First-principles data

Ti$_{2}$S$_{3}$Te [P3m1, trigonal], P = 2 GPa by LDA+SOC => density of states within about 0.2 eV of the Fermi energy 0.371 states/eV per atom
Nb$_{5}$Ni$_{2}$ [I4/mmm, tetragonal] by DFT (PBEsol) => density of states within about 0.2 eV of the Fermi energy 1.019 states/eV per atom
D019 Ti$_{3}$In [P6$_{3}$/mmc, hexagonal] by HSE06 hybrid DFT => density of states within about 0.2 eV of the Fermi energy 0.443 states/eV per atom
CoPd2Ni2 [I4mm] by DFT-LDA => density of states within about 0.2 eV of the Fermi energy 1.382 states/eV per atom, spin polarization around the Fermi energy -71.69 %, largest local spin magnetic moment μ$_{spin}$ 1.767 Bohr magnetons
IrF$_{4}$ [Fdd2, orthorhombic], P = 2.5 GPa by DFT-LDA => density of states within about 0.2 eV of the Fermi energy 0.735 states/eV per atom, spin polarization around the Fermi energy -80.60 %
InNi$_{2}$Al [P4/mmm, tetragonal] by r2SCAN meta-GGA => density of states within about 0.2 eV of the Fermi energy 0.442 states/eV per atom, average Fermi velocity 6.482 10⁵ m/s
ZrPd$_{5}$Ga [P4/mmm, tetragonal], uniaxial strain ε = +1% along [001] by HSE06 hybrid DFT => density of states within about 0.2 eV of the Fermi energy 0.144 states/eV per atom, strain energy E$_{s}$ 0.790 meV per atom, uniaxial stress σ (positive in tension) 1.451 GPa
MoCu$_{8}$ [I4/mmm, tetragonal] by vdW-DF3-opt1 (remark: doubtful: the cells may differ in a second way, such as a distortion that only some of them made, so their differences needn't come from the stated change) => density of states within about 0.2 eV of the Fermi energy 0.492 states/eV per atom
YZnAl [Imm2, orthorhombic] by DFT (PBEsol) => density of states within about 0.2 eV of the Fermi energy 0.675 states/eV per atom
Ca$_{2}$PdAu$_{3}$In$_{2}$ [P3m1, trigonal], P = 4 GPa by DFT-LDA => density of states within about 0.2 eV of the Fermi energy 0.456 states/eV per atom
WGaF$_{6}$ [F-43m, cubic] by SOGGA => density of states within about 0.2 eV of the Fermi energy 1.756 states/eV per atom
LiTiPb$_{2}$O$_{6}$ [R3, rhombohedral], +3% strain along the [1-100] axis, no transverse cell relaxation by r2SCAN meta-GGA => density of states within about 0.2 eV of the Fermi energy 0.272 states/eV per atom, strain energy E$_{s}$ 6.084 meV per atom, uniaxial stress σ (positive in tension) 5.413 GPa
VSn2Se6 [C2/m], +2% uniaxial strain along [010] by rev-vdW-DF2 => density of states within about 0.2 eV of the Fermi energy 0.575 states/eV per atom, spin polarization around the Fermi energy 49.23 %, largest local spin magnetic moment μ$_{spin}$ 0.928 Bohr magnetons, strain energy E$_{s}$ 1.874 meV per atom, uniaxial stress σ (positive in tension) 1.182 GPa
Rh$_{5}$Co [P-3m1, trigonal], +0.5% equibiaxial strain in (0001) by BEEF-vdW => density of states within about 0.2 eV of the Fermi energy 1.313 states/eV per atom, spin polarization around the Fermi energy -8.55 %, largest local spin magnetic moment μ$_{spin}$ 1.746 Bohr magnetons
MoWPt$_{4}$ [C2/m, monoclinic] by r2SCAN meta-GGA => density of states within about 0.2 eV of the Fermi energy 0.545 states/eV per atom
YHf$_{2}$Al$_{4}$ [I4/mmm, tetragonal] by vdW-DF-C09 => density of states within about 0.2 eV of the Fermi energy 0.799 states/eV per atom